Computed values

r²SCAN predicts that ScMn6Ge6 (P6/mmm) has a width of the hyperbolic energy window of 0.00 eV, a chroma C* of 6, a lightness index L* of 76, a redness (a*) of 6, a CIE b* of 3 and a lowest plasma energy Ep over electric-field directions of 1.41 eV. Boltzmann equation in r2SCAN predicts that gallium aluminum nitride (GaAl2N3) (#36) (temperature: 300) has an orientationally averaged κ_lat at 300 K from r2SCAN of 111.9 W/m·K, a smallest principal value of the lattice thermal conductivity tensor at 300 K from the Boltzmann transport equation with r²SCAN of 108.27 W/m·K, a κL anisotropy (max/min) at 300 K from the r²SCAN phonon BTE of 1.08, an average frequency-normalised phonon linewidth at 300 K (Boltzmann transport, r2SCAN) of 0.28 % and a ratio of coherence conductivity κc to total lattice thermal conductivity κL at 300 K (BTE with the r2SCAN functional) of 0.18 %. HSE predicts that CaRh2O4 (Pnma) has a theoretical energy gap of 2.75 eV. r2SCAN+rVV10 gives barium indium oxide (BaIn2O4) (#62) a magnetization M of 0.00 Bohr magnetons per atom. Meep, on r2SCAN+U with the gap of HSE06 predicts that I2O6Zn (#4) has a wire-grid polarizer extinction ratio at 193 nm of 34.3 dB and a wire-grid polarizer transmittance at 193 nm of 27 %. r²SCAN gives a (110)-oriented surface of holmium yttrium oxide (HoY7O12) (#24) a surface formation energy of 1.36 J/m2. r2SCAN+rVV10 predicts that a (102)-oriented surface of silver copper aluminum sulfide (AgCuAl2S4) (#121) has a VBM depth below vacuum of 5.74 eV. r2SCAN+U gives Li2Co3NbO8 (P63mc) a shear modulus μ of 86 GPa and a Young's modulus of 223 GPa.